Calculated properties

Formula; Functional; Remark; Result
a-SiC:H (31 at.% Si, 38 at.% C and 31 at.% H, mass density 2.325 g cm⁻³); r2SCAN with HSE06's shift; "a learned potential made the glass; this method failed a lab check: refractive index"; n(633 nm) 2.361
amorphous Ge5Se54Te41; DFT-r2SCAN; a learned potential made the glass; static dielectric constant 23.9